{"compound": "MnGaGe", "space_group": "P4/nmm", "system": "Pb substituting for Ge, 12.5% Pb", "method": "SOGGA11", "electronic DOS in a window of about ±0.4 eV centered on the Fermi energy [states/eV per atom]": 0.675, "spin polarization near the Fermi level [%]": -9.85, "net magnetic moment of the simulation cell (spin only) [μ_B]": 17.68, "highest spin magnetic moment among all atomic sites [μ_B]": 2.347}